We ran rev-vdW-DF2 on adsorbed CH2C on Si/Ti-terminated Ti5Si3(0001) (remark: the program warned about an electronic state) and found that its work function change upon adsorption at one adsorbate per 1.44 nm² is -0.10 eV and its harmonic ν_max of the adsorbate is 2992 cm^-1.
We ran r²SCAN+rVV10 on an inhibitor layer of acetylacetone (enol) (bound by Hacac → C5H7O2* + ½ H2) on bare Co(0001) (1.47 nm² cell) (remark: this method missed its lab check on layers' densities and losses) and found that its ΔE per molecule added, θ = 0 → 0.7 nm⁻² is -1.78 eV, its ΔE per molecule added, θ = 0.7 → 1.4 nm⁻² is -1.65 eV, its ΔE per molecule added, θ = 1.4 → 2 nm⁻² is -1.25 eV, its ΔE per molecule added, θ = 2 → 2.7 nm⁻² is -1.10 eV and its ΔE per molecule added, θ = 2.7 → 3.4 nm⁻² is 1.14 eV.
When thermally activated ALD of CoAl on (110)-oriented, Al/Co-terminated CoAl with consecutive Co[MeC(NMe)2]2, Al(CH3)2Cl and H2 doses in each cycle (doses: 10 Pa for 2 s then 100 Pa for 10 s then 100 Pa for 10 s, with 5 s purges, Me-amd: N,N'-dimethylacetamidinate) is calculated with a mean-field microkinetic model on r²SCAN+rVV10//rev-vdW-DF2 (worse than guessing on published processes) (remark: this model missed its lab check; the model has no sink for the precursor's carbon, so any that stays limits growth; the precursor may be bound too weakly, as this method favours another spin; the slab's lower magnetic state isn't used; self-limited growth), the net number of Al atoms deposited per unit area per cycle at 300 °C is 0.54 atoms/nm², the net number of Co atoms deposited per unit area per cycle at 300 °C is 0.54 atoms/nm², the net number of Al atoms deposited per unit area per cycle at 400 °C is 3.9 atoms/nm² and the net number of Co atoms deposited per unit area per cycle at 400 °C is 3.8 atoms/nm².
We ran DFT-PBEsol on the rhodium (111) surface with a quarter of its top-layer atoms replaced by tin (remark: the added element's arrangement is assumed) and found that its vacuum work function is 4.86 eV.
When ion-pair production in the gas phase (e + SnH3F → SnH2F⁺ + H⁻ + e) is calculated with ωB97M-V//ωB97X-D3(BJ) (remark: not checked against measurements), the thermodynamic threshold energy at 0 K is 10.45 eV.
When the Σ19 (532)[-111] symmetric tilt grain boundary in bcc Ta is calculated with DFT (r2SCAN) (remark: this method missed its lab check; may depend on the cell's size), the E_GB is 1.001 J/m² and the excess volume per unit area is 0.07 Å.
We ran PBEsol on r²SCAN+rVV10 geometries on a freestanding HfO2 membrane with (-111) faces and 6 cation layers, derived from the monoclinic P21/c polymorph (2 Hf of the outermost cation layer replaced by Sc, with 1 O vacancy, per 44 Å² cell, no adsorbates) (remark: not checked against measurements) and found that its solution energy (taking up bixbyite Sc2O3 and giving off monoclinic HfO2) is 0.051 eV per Sc and its doping-induced shift of the dopant-side vacuum level relative to the far-side vacuum level is -0.79 eV.
When the reaction O-[C3H9Si]* + MoO2Cl2 → O-MoOCl2(O[C3H9Si])* at a full inhibitor layer of (dimethylamino)trimethylsilane (bound by SiMe3(NMe2) + H* → SiC3H9* + C2H7N; 2.5 per nm²) on amorphous HfO2 with 6.7 OH per 100 Å² of surface (lateral cell area: 1.19 nm²) is calculated with optB88-vdW//r²SCAN+rVV10 (remark: not checked against measurements; an unconfirmed saddle; one patch of a glass that a learned potential made), the transition-state energy relative to the separated reactants is 0.30 eV and the activation barrier relative to the adsorbed state is 1.39 eV.
When the reaction SiF2* → SiF* + F* on Mo(321) is calculated with harmonic transition-state theory on optB88-vdW//rev-vdW-DF2 (remark: the same calculation in rev-vdW-DF2 missed its lab check on barriers), the log10(k_1/s⁻¹), forward step, T = 200 °C is 11.0, the log10(k_1/s⁻¹), forward step, T = 300 °C is 11.3, the log10(k_1/s⁻¹), forward step, T = 400 °C is 11.6, the log₁₀(k_−1/s⁻¹), reverse step, per site with θ = 1 for each reacting adsorbate, T = 300 °C is 3.7 and the reactive sticking coefficient at 300 °C (log10) is 0.0.
When H loss from cyclo[C(CH2CH3)CH2CH2CH2CH]* to the surface, giving cyclo[C(CH2CH3)CH2CH2CHCH]* + H*, on Ir(211) is calculated with harmonic transition-state theory on RPBE//rev-vdW-DF2, the log10(k_1/s⁻¹), forward step, T = 200 °C is 10.6, the log10(k_1/s⁻¹), forward step, T = 300 °C is 11.0, the log10(k_1/s⁻¹), forward step, T = 400 °C is 11.3, the log₁₀(k_−1/s⁻¹), reverse step, per site with θ = 1 for each reacting adsorbate, T = 300 °C is 4.8 and the reactive sticking coefficient at 300 °C (log10) is -0.4.
When dissociative ionization of gaseous SnCl2(CO) into SnCl(CO) + Cl⁺ + 2 e⁻ by electron impact is calculated with PBE0-D3(BJ)//ωB97X-D3(BJ) (remark: not checked against measurements), the thermodynamic threshold energy at 0 K is 16.73 eV.
We ran DFT (r2SCAN) on an H atom (neighbours Ga at 1.72 Å (which has 4 O), Zn at 1.78 Å (3 O); nearest O at 2.64 and 2.66 Å) at an O vacancy holding one H (charge +1; as H on metal; the missing O was bonded to 1 Ga and 3 Zn; nearest metals Ga at 1.9 Å, Zn at 2.1 Å, Zn at 2.7 Å, Zn at 3.3 Å and Zn at 3.4 Å) in amorphous InGaZnO4 of low density (5.53 g/cm³) (remark: such values missed their lab check, which had only other elements; a learned potential made the glass; the sign means little, as η is near 1) and found that its ²H NMR quadrupolar coupling parameter C_Q is -0.036 MHz and its quadrupolar asymmetry is 0.90.
We ran rev-vdW-DF2 on Si-terminated hexagonal MoSi2(10-11) with adsorbed SiF3I and found that its change in zero-point energy upon adsorption is 0.02 eV, its Bader charge on the adsorbate (net) is -0.03 e, its work function change upon adsorption at one adsorbate per 1.07 nm² is 0.07 eV and its harmonic ν_max of the adsorbate is 947 cm^-1.
When the reaction Hf* + 4 F* + 2 HCOOH(g) → Hf vacancy + HfF2(HCOO)2(g) + 2 HF(g) at a top Hf atom (originally bonded to already come out onto the surface, 6.3 Å from its site, and has 6 F) on fluorinated m-HfO2(-111) with 18.3 F/nm² (1.31 nm² supercell with the surface rebuilt) is calculated with RPBE//r²SCAN+rVV10 (remark: r2SCAN+rVV10 missed its lab check on which materials etch; the surface has many rebuilt forms, and lower ones may exist; the surface is metastable, as it has a lower form), the overall reaction energy, normalised to the number of atoms removed is 1.83 eV.
When the aqueous oxidation of the Si-Ge bond of SiH(GeH3)2-GeH3 (a cluster model of SiGe) by peracetic acid (3 further explicit waters, etchant at 1 mol/L, multistep oxidation) is calculated with PBE0-D3(BJ)/SMD//B3LYP-D4 (remark: this method missed its lab check; the change with temperature is unreliable; ωB97M-V's barriers for Ge and SiGe are far above those from measured etch rates), the log10 of the per-bond transition state theory rate in s⁻¹ at 80 °C in 1 M etchant is -4.5.
We ran HSE06 on r²SCAN geometries on C2/m β-Ga2O3 with 2.78% I-for-O substitution (1.6×10²¹ dopants per cm³) (periodic array of neutral dopants, site beside 3 Ga (1 of them tetrahedral), at the undoped r2SCAN lattice, no spin-orbit coupling) (remark: not checked against measurements; forms that distort the whole host were lower) and found that its impurity scattering potential for electrons (rms matrix element times cell volume) at q = 0.67 Å⁻¹ and 1.21 eV from the conduction band edge is 91 eV Å³.
When Pt_3/c-TaN(100) (clean surface, distorted cubic substrate) (most stable configuration found, no reaction with the surface) is calculated with r²SCAN+rVV10 (remark: this method missed its lab check; rests on an intact structure that is metastable against reacting with the surface; the program warned about an electronic state; the slab's magnetism may be an artefact; a soft, vacancy-free slab, unlike the real crystal), the energy cost of splitting off one atom as an isolated adatom is 1.06 eV.
We ran ωB97M-V/C-PCM//B3LYP-D4 on water attack on cluster-modeled InAs (InCl2(H2O)-AsH2) with In-As bond rupture in aqueous solution (hydrolysis in pure H₂O, 3 explicit waters in addition to the reactants) (remark: this method missed its lab check; includes the metal's uptake of water; the metal may hold too few waters) and found that its ΔG of the reactant complex vs. separated reactants (25 °C) is 10.6 kJ mol⁻¹, its Gibbs free energy of the first transition state (H transfer) relative to the separated reactants at 25 °C is 99.7 kJ mol⁻¹, its Gibbs free energy of the intermediate (bond intact, no new ligand other than water on the metal) relative to the separated reactants at 25 °C is 37.0 kJ mol⁻¹, its ΔG_TS2 relative to the free reactants (In-As breaking, T = 25 °C) is 44.6 kJ mol⁻¹ and its ΔG of the product complex vs. separated reactants (25 °C) is 45.2 kJ mol⁻¹.
We ran TASK on r²SCAN+rVV10 geometries on 2H-WSe2:Nb (P63/mmc, [Nb] = 5.0×10²⁰ cm⁻³, 3.12% of W sites) (bulk layered structure, periodically repeated neutral impurities, r2SCAN+rVV10 lattice of the pure host, spin-orbit coupling not included) (remark: the same calculation in HSE06 missed its lab check) and found that its calculated doped-minus-undoped band gap difference using the host-like band edges is -0.038 eV.
We ran r²SCAN+rVV10 on rev-vdW-DF2 geometries on an ordered monolayer of the amine C8H19N (R-NH2 → RNH2*, R = octyl) on bare Cu(100) (5.26 molecules per nm², 2 per cell) (remark: this kind of calculation missed its lab check; such changes were mostly too negative) and found that its WF shift vs. uncoated substrate is -2.93 eV.
We ran optB88-vdW on rev-vdW-DF2 geometries on an ordered monolayer of the thiol C7H8S (R-SH → RS* + ½ H2, R = benzyl) on bare W(110) (4.04 molecules per nm², 2 per cell) (remark: not checked against measurements; noisy by about 0.05 eV) and found that its work function Φ of the uncoated substrate is 5.07 eV.
When the gas-phase reaction Al(CH3)I2 → AlI + CH3I is calculated with RPBE//PBE0-D3(BJ) (remark: not checked against measurements), the Δ_rH(298 K) is 227.6 kJ mol⁻¹.
When diffusion of the Co(Au)-V(Au) complex in cubic Au (gold) (Fm-3m) (path: the lowest for long-range travel) is calculated with RPBE, the migration energy ΔE_m is 0.63 eV.
When solid TiBr4 (molecular crystal, space group Pa-3, 8 formula units per primitive cell) is calculated with r²SCAN+rVV10//rev-vdW-DF2 (remark: the same calculation in rev-vdW-DF2 missed its lab check on differences between like compounds), the static energy of sublimation ΔE_sub, phonons and molecular vibrations excluded is 62.9 kJ mol⁻¹ and the enthalpy of sublimation at 298 K is 58.0 kJ mol⁻¹.